First-principles data

- a-InGaZnO₄ obtained at a quenching rate of 3 K ps⁻¹, O atom (bonded to 1 Ga and 2 Zn; 2.89 Å from the defect) at interstitial H (charge +1; as a hydroxyl; nearest metals Ga at 2.5 Å, Zn at 2.7 Å, Zn at 2.7 Å, In at 2.8 Å and Zn at 2.8 Å): HSE06 on r2SCAN geometries (remark: such values missed their lab check; a learned potential made the glass) nuclear quadrupole coupling constant C_Q of ¹⁷O 5.91 MHz